Simulation summary

rev-vdW-DF2//r2SCAN+rVV10 gives the reaction Ge-H* + MgCp2 → Ge-Mg(C5H5)* + CpH (ligand exchange on a hydrogen-ended surface) on Ge(100)-(2×1), with one H on each dimer atom (1.28 nm² cell) (remark: not checked against measurements) an adsorption energy before reaction (negative if bound) of -0.42 eV, a reaction energy (from the separated reactants to the separated products) of 0.22 eV, a reaction energy (from the separated reactants to the adsorbed products, before desorption) of -0.17 eV and a desorption energy of the gaseous product of 0.39 eV.

HSE06-D3(BJ)//r2SCAN+rVV10 with a ωB97M-V cluster correction gives the reaction O-BCl(OH)* + H2O → O-B(OH)2* + HCl (co-reactant's ligand exchange; following O-H* + BCl3 → O-BCl2* + HCl and then O-BCl2* + H2O → O-BCl(OH)* + HCl; the grafted B is bonded to one O of the surface) on α-cristobalite SiO2(101) with a single-silanol density of 4.9 nm⁻² (calculated in a cell of 1.63 square nanometers) (remark: not checked against measurements) an adsorption energy before reaction (negative if bound) of -0.74 eV, a reaction energy (from the separated reactants to the separated products) of -0.41 eV, a reaction energy (from the separated reactants to the adsorbed products, before desorption) of -0.76 eV and a desorption energy of the gaseous product of 0.35 eV.

HSE06-D3(BJ)//r2SCAN+rVV10 predicts that the etch step H2O2(g) → H2O (near the surface, with no covalent bond to it) + O (on the site's neighbour Si and a further Si), with the surface's Si-Si and As-Si parted (the first reaction of H2O2 near the Si-Si back bond of (*Si)2(*SiH)SiH; doped with As; As in place of a subsurface Si, two bonds from the site) on silicon (100) surface in the 2×1 reconstruction with one hydrogen atom at each end of every dimer (computational cell spanning 1.18 nm² in the surface plane) (remark: not checked against measurements; a state is metallic, and so sensitive to the k-mesh; its electronic state is in doubt) has an adsorption energy before reaction (negative if bound) of -0.30 eV.